First-principles data

formula & symmetry & system & method & result \\
\hline
Pt2Au4Ga & I4/mmm & - & r²SCAN & enthalpy of formation -0.2 eV/atom \\
MnFe2Co3 & P-3m1 & - & r²SCAN & mass density 8.28 g/cm3; formation energy with respect to competing phases 0 meV atom⁻¹; cohesive energy 4.67 eV/atom; DOS at the Fermi level 0.15 per eV per atom \\
K2Fe(SeO3)2 & R-3m & - & r2SCAN+U & shear modulus 19 GPa; Young's modulus E 52 GPa \\
CoNi2Si6 & Immm & - & r2SCAN, harmonic & r2SCAN-calculated lowest optical vibrational frequency at Γ (minus sign for imaginary modes) 155 cm⁻¹; max. phonon frequency at q = 0 (r2SCAN, without NAC) 411 cm⁻¹; lowest phonon frequency at cell-doubling wave vectors from r2SCAN (negative values denote imaginary modes) 93 cm⁻¹; frequency of the most unstable phonon mode from r2SCAN (negative, or 0 if all modes are stable) 0 cm⁻¹; maximum phonon energy ħω_max (r²SCAN) 447 cm⁻¹; r²SCAN mean phonon frequency 301 cm⁻¹ \\
Bi2InO6 & P42/mnm & - & r2SCAN+rVV10 & enthalpy of formation -1.3 eV/atom \\
HfSi2O6 & C2/c & (1 0 0) face & r²SCAN & specific surface energy 1.1 J/m2 \\
LuAg3Te3 & P-31m & - & r2SCAN+rVV10 & mass density 7.79 g/cm3; cohesive energy 3.64 eV/atom \\
CdI2-type tin(IV) selenide & - & carriers: holes & a thermal average over PBEsol's bands (fitted to HSE06's, with spin-orbit coupling) & hole conductivity effective mass (HSE06 bands) 0.686 mₑ \\